crystal & symmetry & measured & functional & lattice parameter a [Å] & unit cell dimension c [Å] \\
\hline
AlB2-type Ga$_2$Ba & No. 191 & a = 4.429, c = 5.076 Å (AlB2 type) & DFT (r2SCAN) & 4.410 & 5.139 \\